Computed values

| Compound | Symmetry | System | Method | Remark | Result |
|---|---|---|---|---|---|
| SnPt3S4Se4 | P2/m | Cl substituting for S (site 2 of 2), 12.5% Cl | PBE0 | doubtful | cell spin magnetic moment 0.500 Bohr magnetons; largest atomic spin magnetic moment 0.247 Bohr magnetons |
| BaGeHgSe4 | No. 40 | germanium-site boron (B_Ge), sublattice concentration 1/4 | r²SCAN | - | cell spin magnetic moment 1 Bohr magnetons; largest atomic spin magnetic moment 0.284 Bohr magnetons |
| ordered Cd0.25Zn0.75O | No. 156 | neutral zinc monovacancy (V_Zn) (site 1 of 3), 32-atom host supercell | LDA | doubtful: the moment doesn't fit the electron count, so bands are partly filled on this k-mesh | cell spin magnetic moment 1.673 Bohr magnetons; largest atomic spin magnetic moment 0.262 Bohr magnetons |
| Si2GeN4 | P1 | neutral Si vacancy (site 8 of 8), 28-atom cell | GGA-PBEsol | - | cell spin magnetic moment 4 Bohr magnetons; largest atomic spin magnetic moment 0.597 Bohr magnetons |
| beta-Ge3N4 | No. 176 | neutral interstitial nitrogen (N_i), 28-atom host supercell | LDA | - | cell spin magnetic moment 1 Bohr magnetons; largest atomic spin magnetic moment 0.489 Bohr magnetons |
| ordered Hg0.4Zn0.6S0.4Se0.6 | No. 8 | neutral mercury monovacancy (V_Hg) (next to 1 S and 3 Se), 30-atom host supercell | r²SCAN | doubtful | cell spin magnetic moment 0.222 Bohr magnetons; largest atomic spin magnetic moment 0.039 Bohr magnetons |
| GaS | - | neutral antisite gallium on the sulfur sublattice (Ga_S) in a sheet, 36-atom host supercell | r2SCAN+rVV10 | doubtful | cell spin magnetic moment 1 Bohr magnetons |
| SiGe3N4O2 | P1 | C substituting for N (site 2 of 4), 1 in 12 | LDA | - | cell spin magnetic moment 1 Bohr magnetons; largest atomic spin magnetic moment 0.616 Bohr magnetons |